Crystal	Space group	Functional	Energy of formation [eV per atom]
intermetallic Ce2Co15Al2	R-3m, no. 166	r²SCAN	-0.11
C8H21Cl2NOPdS2	P-1	r2SCAN+rVV10	-0.31
sodium iron selenide (Na3FeSe3)	P2_1/c, no. 14	r²SCAN	-1.04
In6Ge2IrO8	Fm-3m	r²SCAN	-1.43
platinum antimonide (Pt5Sb2)	C2/c, no. 15	r²SCAN	-0.29
intermetallic La3Ag	Imm2, no. 44	r²SCAN	-0.11
Ca3PdPt	P21/c	r²SCAN	-0.73
tantalum niobium telluride (TaNb5Te12)	C2/m, no. 12	r2SCAN+rVV10	-0.49
intermetallic FeCo2Pt8	C2/m, no. 12	r²SCAN	-0.17
intermetallic CaRh2Ga2	P4/mbm, no. 127	r²SCAN	-0.69
Ba2Pd5Si4	Fmmm	r²SCAN	-0.69
intermetallic La2MgIr3Sn4	P-4m2, no. 115	r²SCAN	-0.65